Formula & Symmetry & System & Method & Remark & Result \\
\hline
rhombohedral magnesium thioaluminate & R-3m & magnesium vacancy & r2SCAN+rVV10 with HSE06 band edges & further charges may be stable & emission width at 300 K (electron capture at charge -1) 0.43 eV \\
cubic Sc2Ni2O7 & Fd-3m & oxygen vacancy, on the 48f position with (x, y, z) = (0.34, 0.12, 0.12) & r2SCAN with HSE06 band edges & - & emission width at 300 K (electron capture at charge +2) 0.26 eV \\
trigonal MgGeTeO6 & P-31c & oxygen vacancy & r2SCAN with HSE06 band edges & further charges may be stable & emission width at 300 K (electron capture at charge +1) 0.72 eV \\
cuspidine (Ca4Si2O7F2) & - & chlorine-on-oxygen substitution, reduced coordinates (0.3, 0.54, 0.84), position 4e & r2SCAN with HSE06 band edges & - & emission width at 300 K (hole capture at charge -1) 0.82 eV \\
1T-ZrS2 & P-3m1 & P on S's site & r2SCAN+rVV10 with HSE06 band edges & - & emission width at 300 K (electron capture at charge 0) 0.38 eV \\
monoclinic aluminum orthotantalate & C2/m & aluminum antisite on the tantalum site & r2SCAN with HSE06 band edges & - & emission width at 300 K (electron capture at charge -1) 0.76 eV \\
ThCl4 & I41/amd & Y on Th's site & r2SCAN+rVV10 with HSE06 band edges & further charges may be stable & emission width at 300 K (electron capture at charge 0) 0.71 eV \\
Ruddlesden-Popper Zn2K3F7 & - & fluorine vacancy, 2b site (0, 0, 0.5) & r2SCAN with HSE06 band edges & - & emission width at 300 K (hole capture at charge -1) 0.86 eV \\
baddeleyite-type niobium(V) oxynitride & - & interstitial nitrogen & r2SCAN with HSE06 band edges & further charges may be stable & emission width at 300 K (electron capture at charge 0) 0.52 eV \\
sinoite (disilicon dinitride oxide) & - & indium-on-silicon substitution & r2SCAN with HSE06 band edges & further charges may be stable & emission width at 300 K (electron capture at charge 0) 0.73 eV \\
orthorhombic Zn2MgS3 & Imm2 & zinc vacancy & r2SCAN with HSE06 band edges & further charges may be stable & emission width at 300 K (electron capture at charge -1) 0.42 eV \\
monoclinic Ca2Ba3Si2N6 & C2/c & aluminum-on-silicon substitution & r2SCAN with HSE06 band edges & - & emission width at 300 K (electron capture at charge 0) 0.38 eV \\